According to r2SCAN+rVV10, trigonal Mo₃Te₄Se₂ (space group P3m1) has a calculated smallest same-k valence-to-conduction gap with SOC of 0.30 eV.

According to r2SCAN, MgPdTeO6 (space group P-31c) has an rms displacement of Mg along c at 298 K of 0.079 angstrom, a Mg RMS displacement ⊥ c at 298 K of 0.079 angstrom, an rms displacement of Pd along c at 298 K of 0.062 angstrom, a Pd RMS displacement ⊥ c at 298 K of 0.050 angstrom, an rms displacement of Te along c at 298 K of 0.063 angstrom and a Te RMS displacement ⊥ c at 298 K of 0.051 angstrom.

According to r2SCAN+rVV10, monoclinic silicon ditelluride (space group P2₁/c) has a formation energy from the elements of -0.08 eV atom⁻¹.

According to r2SCAN+U, monoclinic NaCrF₄ (space group P2₁/c) (at 300 K) has a cutoff frequency for 50% of the phonon heat transport in 100 nm grains of 68 cm^-1 and a cutoff frequency for 90% of the phonon heat transport in 100 nm grains of 399 cm^-1.

According to r2SCAN, rhombohedral MgMnIn₄S₈ (space group R3m) (at 600 K) has a wavenumber below which vibrational modes carry 50% of the heat current of 31 cm^-1 and a wavenumber below which vibrational modes carry 90% of the heat current of 75 cm^-1.

According to r2SCAN+rVV10, Ba3AlP3 (space group Cmce) (at 300 K) has a wavenumber below which vibrational modes carry 50% of the heat current of 30 cm^-1 and a wavenumber below which vibrational modes carry 90% of the heat current of 74 cm^-1.

According to r2SCAN + SOC, hole-type charge carriers in monoclinic Na₂BeB₂O₅ (space group C2/c) (remark: The holes are so heavy that they may hop rather than move in bands, which the calculation assumes) has a Seebeck coefficient at 300 K and a carrier concentration of 1e+18 cm⁻³ of 785 μV K⁻¹, a Seebeck coefficient at 300 K and a carrier concentration of 1e+19 cm⁻³ of 587 μV K⁻¹, a Seebeck coefficient at 300 K and a carrier concentration of 1e+20 cm⁻³ of 389 μV K⁻¹ and a Seebeck coefficient at 300 K and a carrier concentration of 1e+21 cm⁻³ of 196 μV K⁻¹.

At the HSE06 + SOC level, conduction electrons in monoclinic GaAlS₃ (space group Cc) shows a Seebeck coefficient at 300 K and a carrier concentration of 1e+18 cm⁻³ of -360 μV K⁻¹, a Seebeck coefficient at 300 K and a carrier concentration of 1e+19 cm⁻³ of -176 μV K⁻¹, a Seebeck coefficient at 300 K and a carrier concentration of 1e+20 cm⁻³ of -86 μV K⁻¹ and a Seebeck coefficient at 300 K and a carrier concentration of 1e+21 cm⁻³ of -73 μV K⁻¹.

According to HSE06 + SOC, conduction electrons in tetragonal LaYCu₂O₂Te₂ (space group P4mm) has a largest ratio of power factor to scattering time at 300 K of 5.9 ×10¹⁰ W/(m K² s), a largest ratio of power factor to scattering time at 600 K of 14 ×10¹⁰ W/(m K² s) and a largest ratio of power factor to scattering time at 900 K of 31 ×10¹⁰ W/(m K² s).

At the r2SCAN level, orthorhombic barium uranate (space group Pbcm) (at 300 K) shows a cutoff frequency for 50% of the phonon heat transport in 100 nm grains of 73 cm^-1 and a cutoff frequency for 90% of the phonon heat transport in 100 nm grains of 418 cm^-1.

At the r2SCAN+rVV10 level, orthorhombic Sr₃ScP₃ (space group Pnma) (at 300 K) shows a cutoff frequency for 50% of the phonon heat transport in 100 nm grains of 58 cm^-1 and a cutoff frequency for 90% of the phonon heat transport in 100 nm grains of 171 cm^-1.

At the r2SCAN+U level, monoclinic molybdenum ferrite (space group C2/m) shows a root-mean-square displacement of Fe along one axis at 298 K of 0.070 angstrom, a root-mean-square displacement of Mo along one axis at 298 K of 0.062 angstrom and a root-mean-square displacement of O along one axis at 298 K of 0.077 angstrom.